Calculated properties

## K4Ca4As3P in I4mm
DFT-PBEsol results
ΔE_mix vs. P4/nmm KCaAs and P4/nmm KCaP: 0.716 meV atom⁻¹